Simulation summary

Zn2La5Si (I4/mcm, No. 140) by r2SCAN meta-GGA → formation enthalpy -0.36 eV atom⁻¹
AlY3O (Pm-3m, No. 221) by r2SCAN meta-GGA → formation enthalpy -1.48 eV atom⁻¹
Pd2HfLa (R-3m, No. 166) by r2SCAN meta-GGA → formation enthalpy -0.65 eV atom⁻¹
ordered Ba0.5Ca0.5Ni2Si (P-6m2, No. 187) by r2SCAN meta-GGA → formation enthalpy -0.49 eV atom⁻¹
Al8AgSc2 (P4/mmm, No. 123) by r2SCAN meta-GGA → formation enthalpy -0.30 eV atom⁻¹
NpY2Cs3S6 (C2/m, No. 12) by r²SCAN+rVV10 → formation enthalpy -2.09 eV atom⁻¹
ULiNaF6 (P42nm, No. 102) by r²SCAN+U → formation enthalpy -3.56 eV atom⁻¹
AlGaSc (Immm, No. 71) by r2SCAN meta-GGA → formation enthalpy -0.57 eV atom⁻¹
Cr3RbS3 (P63/m, No. 176) by r2SCAN meta-GGA → formation enthalpy -0.99 eV atom⁻¹
Fr3ICl2 (P-3m1) by r²SCAN+rVV10 → formation enthalpy -2.03 eV atom⁻¹
Na2LiVO4 (Pmn21) by r2SCAN meta-GGA → formation enthalpy -2.39 eV atom⁻¹
Y2TmTl3Te6 (C2/m, No. 12) by r²SCAN+rVV10 → formation enthalpy -1.23 eV atom⁻¹
C8H10O4 (P-1, No. 2) by r²SCAN+rVV10 → formation enthalpy -0.37 eV atom⁻¹
USm2K2Se6 (C2/m, No. 12) by r²SCAN+rVV10 → formation enthalpy -1.89 eV atom⁻¹
RaCs2P2O6 (R-3m, No. 166) by r2SCAN meta-GGA → formation enthalpy -2.58 eV atom⁻¹
VTi4Te8 (R-3m, No. 166) by r²SCAN+rVV10 → formation enthalpy -0.76 eV atom⁻¹
GaZn3Pd4La2 (P-4m2, No. 115) by r2SCAN meta-GGA → formation enthalpy -0.71 eV atom⁻¹
InPtMg (P-62m, No. 189) by r2SCAN meta-GGA → formation enthalpy -0.65 eV atom⁻¹
MoWVTa (F-43m, No. 216) by r2SCAN meta-GGA → formation enthalpy -0.09 eV atom⁻¹
PaSc2Rb3Te6 (C2/m, No. 12) by r²SCAN+rVV10 → formation enthalpy -1.35 eV atom⁻¹
Y3LaCa4Se8 (R-3m, No. 166) by r²SCAN+rVV10 → formation enthalpy -2.19 eV atom⁻¹
La2Ag7Al3 (P2/m) by r2SCAN meta-GGA → formation enthalpy -0.31 eV atom⁻¹
GaZn4Ag4 (I4/mmm, No. 139) by r2SCAN meta-GGA → formation enthalpy 0.01 eV atom⁻¹
URbH2Br8 (P-1, No. 2) by r²SCAN+rVV10 → formation enthalpy -1.15 eV atom⁻¹